DFT (r2SCAN) predicts that the sodium tin iridium sulfide Na2SnIr2S6 in C2/m has an E_hull of 0.0 meV atom⁻¹, an E_coh per atom of 4.23 eV per atom, a ρ of 5.48 g cm⁻³ and a formation energy E_f calculated with spin–orbit coupling (SOC) of -0.833 eV per atom.
DFT (r2SCAN) gives VRu2Ir intermetallic in Imm2 a formation energy from the elements of -0.28 eV per atom.